| Compound | Case | Functional | Remark | Activation barrier (from the adsorbed state) [eV] | Transition-state energy (relative to the separated reactants) [eV] | Reverse barrier [eV] |
|---|---|---|---|---|---|---|
| hydroxylated α-cristobalite SiO2(101) with 4.9 single silanols per nm² | etch step (*CH2)2(*O)SiF + HF(g) → (*CH2)(*O)SiF2 + *CH3 (HF breaking the Si-C back bond; CH2 in place of two of the site's O neighbours), surface area of 1.63 nm² per cell | HSE06-D3(BJ)//r2SCAN+rVV10 | r2SCAN+rVV10 missed its lab check on barriers | 2.31 | 1.68 | 2.52 |